Computed values

We ran PBEsol on rescaled r2SCAN geometries on AlPt (P213, cubic) and found that its bulk density of states at the Fermi energy is 0.149 states/(eV atom).